* rhombohedral LaLuAl2O6 (R3), (0001)-plane biaxial strain: +1%: LAK directional harmonic mean hole mass ⟨1/mh*⟩⁻¹ 1.032 m0
* monoclinic Zr3TiO6Te2 (Pm), (010)-plane biaxial strain: +0.8%: r2SCAN meta-GGA longest center-to-vertex distance in the Te coordination polyhedron 2.903 Å